Simulation summary

At the ωB97X-D3(BJ) level, the reactant complex of the gas-phase reaction Ru(cymene) + Si(OH)(NH2)3 → RuH(OSi(NH2)3)(cymene) (triplet; second reactant: a molecular model of a silanol on nitride; surface modeled: silicon nitride; cymene: p-cymene) shows a H-O internuclear distance for the bond broken in going from reactants to products of 0.97 Å, a Mayer bond order (MBO) of the H–O bond cleaved during the reaction of 0.88, a Ru–H distance (bond formed in the reaction) of 2.67 Å, a ruthenium-hydrogen bond order from Mayer analysis for the bond that the reaction forms of 0.05, a Ru–O distance (bond formed in the reaction) of 3.34 Å and a ruthenium-oxygen bond order from Mayer analysis for the bond that the reaction forms of 0.00.
According to ωB97X-D3(BJ), the reactant complex of the gas-phase reaction Hf(CH3O)3Cp + C6H5OH → Hf(OC6H5)(CH3O)2Cp + CH3OH (singlet; second reactant: a molecular model of a phenolic hydroxyl; surface modeled: an oxidised carbon mask, or a resist) has a H–O distance (bond formed in the reaction) of 1.72 Å and a hydrogen-oxygen bond order from Mayer analysis for the bond that the reaction forms of 0.09.
According to ωB97X-D3(BJ), the gas-phase reaction CoCp(CO) + C6H5OH → CoH(OC6H5)Cp(CO) (second reactant: a molecular model of a phenolic hydroxyl; surface modeled: an oxidised carbon mask, or a resist) has a product H-O distance for the bond that was broken of 2.39 Å, a Mayer bond order (MBO) of the cleaved H–O bond in the product of 0.00, a Co–H internuclear separation for the product's new bond of 1.44 Å, a Co-H Mayer BO (bond formed, product) of 0.82, a Co–O internuclear separation for the product's new bond of 1.87 Å and a Co-O Mayer BO (bond formed, product) of 0.75.
According to ωB97X-D3(BJ), the reaction of RuCl4 with CH3OH to form Ru(CH3O)Cl3 and HCl in the gas phase has a length of the hydrogen–oxygen bond that reacts in the second reactant of 0.96 Å and a Mayer's bond order for the reacting hydrogen-oxygen bond in the second-listed reactant of 0.98.
According to ωB97X-D3(BJ), the reactant complex of the gas-phase reaction Ru(chd)(CO)2 + Si(OH)2(OSiH3)2 → RuH(OSi(OH)(OSiH3)2)(chd)(CO)2 (singlet; second reactant: a molecular model of a geminal silanol; surface modeled: silica; chd: 1,3-cyclohexadiene) has a H-O internuclear distance for the bond broken in going from reactants to products of 0.96 Å, a Mayer bond order (MBO) of the H–O bond cleaved during the reaction of 0.93, a Ru–H distance (bond formed in the reaction) of 5.04 Å, a ruthenium-hydrogen bond order from Mayer analysis for the bond that the reaction forms of 0.00, a Ru–O distance (bond formed in the reaction) of 4.30 Å and a ruthenium-oxygen bond order from Mayer analysis for the bond that the reaction forms of 0.00.
At the ωB97X-D3(BJ) level, the gas-phase reaction MoO2Cl2 + C6H5OH → MoO(OC6H5)(OH)Cl2 (second reactant: a molecular model of a phenolic hydroxyl; surface modeled: an oxidised carbon mask, or a resist) shows a product H-O distance for the bond that was broken of 4.15 Å, a Mayer bond order (MBO) of the cleaved H–O bond in the product of 0.00, a Mo–O internuclear separation for the product's new bond of 1.85 Å, a Mo-O Mayer BO (bond formed, product) of 1.00, a H–O internuclear separation for the product's new bond of 0.96 Å and a H-O Mayer BO (bond formed, product) of 0.94.
At the ωB97X-D3(BJ) level, the gas-phase reaction Ru(C6H6) + C6H5OH → RuH(OC6H5)(C6H6) (second reactant: a molecular model of a phenolic hydroxyl; surface modeled: an oxidised carbon mask, or a resist) shows a length of the hydrogen–oxygen bond that reacts in the second reactant of 0.96 Å and a Mayer's bond order for the reacting hydrogen-oxygen bond in the second-listed reactant of 0.96.
At the ωB97X-D3(BJ) level, the reactant complex of the gas-phase reaction CoCp(CO) + HOSiH2OSiH2OH → CoH(OSiH2OSiH2OH)Cp(CO) (triplet; second reactant: a molecular model of a pair of neighbouring silanols; surface modeled: silica) shows a H-O internuclear distance for the bond broken in going from reactants to products of 0.96 Å, a Mayer bond order (MBO) of the H–O bond cleaved during the reaction of 0.91, a Co–H distance (bond formed in the reaction) of 2.70 Å, a cobalt-hydrogen bond order from Mayer analysis for the bond that the reaction forms of 0.02, a Co–O distance (bond formed in the reaction) of 2.23 Å and a cobalt-oxygen bond order from Mayer analysis for the bond that the reaction forms of 0.22.